DFT results

formula; case; functional; remark; bond distance R(Si–H) [Å]; length of the Si–Si bond [Å]; Si(surface)-O(adsorbate) bond distance [Å]
Si(100)-(2×1), with one H on each dimer atom; "surface Si atom (bonded to H and 2 Si, and to O of the adsorbate; 0.1 Å above the adsorbate-free surface's top heavy atom) beside reacted CO2 (inserted into a surface Si-Si bond), coverage 0.85 per nm²"; r2SCAN+rVV10; other products may be lower; 1.49; 2.35; 1.67